Simulation summary

crystal; symmetry; case; method; result
cubic tantalum; Fm3̄m, no. 225; -; LDA (VWN); "density of electronic states g(E) within roughly 0.2 eV on either side of the Fermi level 1.265 states/eV per atom; average electron speed at the Fermi level 5.483 10⁵ m/s"
rhombohedral Ti₃V₂CN₄; R3m, no. 160; +1.8% shear strain between [0001] and [1-100]; PBEsol; "density of electronic states g(E) within roughly 0.2 eV on either side of the Fermi level 0.484 states/eV per atom; strain energy E_s 2.127 meV atom⁻¹; shear stress τ 4.198 GPa"